Simulation summary

[r2SCAN] intermetallic ZrAuAl in F-43m, cubic, -1% biaxial strain in the (001) plane: energy relative to the unstrained cell = 2.555 meV/atom, mean in-plane stress, positive in tension = -1.986 GPa
[PBEsol] scandium aluminum nitride ScAlN2 in P4/mmm, tetragonal, +1.2% biaxial strain in the (001) plane (remark: without LO-TO splitting): highest zone-center phonon frequency = 639 cm⁻¹
[HSE06] Bi2S2Te in I4/mmm (remark: without LO-TO splitting): highest zone-center phonon frequency = 298 cm⁻¹
[PET-MAD-S 1.6+D3(BJ) (machine-learned potential)] Ge2SSe3 in Cm, monoclinic: volume = 28.6 Å³ per atom
[HSE06] intermetallic ZrNi6Al in P4/mmm, tetragonal, at 8 GPa: volume = 11.4 Å³ per atom
[r²SCAN+D3(BJ)-ATM] RbIBrCl in R3m: volume = 35.0 Å³ per atom
[r2SCAN] C2Co4CuFeSc2 in I4/mmm, tetragonal, at 4 GPa (remark: without LO-TO splitting): highest zone-center phonon frequency = 725 cm⁻¹
[HISS+SOC] intermetallic AgLaZnIn2 in I-4m2, tetragonal: calculated band gap = 0.00 eV
[AM05] intermetallic IrRh in Pmmn, orthorhombic: density of states within about 0.2 eV of the Fermi level = 1.059 states/eV per atom
[PBEsol] CaZn2Si2 in I4/mmm (remark: doubtful: it relaxed to a cell whose proportions differ from the given one's by over 8%): volume = 17.5 Å³ per atom
[HISS+SOC] Cd4Se5TeZn2 in P3m1, trigonal, at 2 GPa: calculated band gap = 0.78 eV
[r2SCAN] magnesium vanadium oxide Mg2V2O7 in C2/m, monoclinic (remark: doubtful): mean electron effective mass = 2.30 electron masses
[SOGGA] CuAg2 in Fmmm (remark: doubtful: the cells may differ in a second way, such as a distortion that only some of them made, so their differences needn't come from the stated change): density of states within about 0.4 eV of the Fermi level = 0.273 states/eV per atom
[HSE06] rubidium lithium molybdenum oxide RbLiMoO4 in I-4, tetragonal: calculated smallest direct gap = 6.211 eV
[r2SCAN] Cd2Hg2S2SeTe in Pm, monoclinic, -2% uniaxial strain along [010]: energy relative to the unstrained cell = 1.597 meV/atom, uniaxial stress, positive in tension = -0.848 GPa
[HSE06+D3(BJ)] HfS4Se2V2 in P-3m1, trigonal, on the lattice of HfZr2S4Se2: net magnetic moment = 0.27 μB per atom
[r2SCAN] intermetallic Nb3Mo4Cu in I4/mmm, tetragonal: density of states within about 0.2 eV of the Fermi level = 0.885 states/eV per atom
[r²SCAN+SOC] MgWRh2 in P4/mmm, +4.5% biaxial strain in the (100) plane (remark: doubtful): mean Fermi velocity = 4.729 10⁵ m/s, energy relative to the unstrained cell = 54.88 meV/atom
[r2SCAN] In2AsSb in C2/m: volume = 25.5 Å³ per atom
[PBEsol+D3(BJ)] NOP in Cc, monoclinic: volume = 11.8 Å³ per atom
[PBEsol] Be4PbSSe4 in I-4m2, tetragonal (remark: doubtful): mean electron effective mass = 0.81 electron masses
[PET-OMAD-S (machine-learned potential)] Al5AsBi2Sb2 in R3m, rhombohedral: elastic constant C44 = 23.77 GPa, Poisson's ratio (Hill average) = 0.267, longitudinal speed of sound in a polycrystal = 4.061 km/s, transverse speed of sound in a polycrystal = 2.291 km/s, elastic Debye temperature = 247.3 K
[PET-MAD-S 1.6 (machine-learned potential)] Bi3Sb2S in P-3m1 (remark: without LO-TO splitting): highest zone-center phonon frequency = 171 cm⁻¹
[LDA] yttrium scandium aluminum silicide YSc3Al4Si4 in Cm, monoclinic (remark: doubtful: it includes the strain energy of another functional's geometry): formation energy = -0.64 eV per atom
[r2SCAN] FNa3Se in Pm-3m, cubic: formation energy = -1.94 eV per atom
[PBEsol] CaLaAg4 in Imm2: formation energy = -0.28 eV per atom
[WC] cesium beryllium arsenide CsBeAs in P4/nmm, tetragonal: longitudinal speed of sound in a polycrystal = 2.303 km/s, transverse speed of sound in a polycrystal = 1.538 km/s, elastic Debye temperature = 169.5 K
[r2SCAN] cesium scandium sulfide CsScS2 in P63/mmc, hexagonal, -3% uniaxial strain along [1-100]: volume = 25.5 Å³ per atom
[SOGGA] Sn3PbF4Br4 in Cm (remark: doubtful: it includes the strain energy of another functional's geometry): energy of mixing from SnFBr and PbFBr in the P21/m structure = -0.054 meV/atom
[PBEsol] intermetallic Zr2NbMo5 in C2/m, monoclinic: lowest optical phonon at the zone centre (negative if imaginary) = 135.9 cm⁻¹, electron-phonon coupling constant λ = 0.546, electrons' mean free path at 300 K = 7.063 nm
[MACE-MPA-0 (machine-learned potential)] hafnium zirconium ruthenium antimonide HfZrRu2Sb2 in P-4m2, tetragonal, +1.2% uniaxial strain along [110]: volume = 21.2 Å³ per atom
[PET-OMat-S (machine-learned potential)] hafnium molybdenum germanide HfMoGe2 in Imm2, orthorhombic: bulk modulus = 132 GPa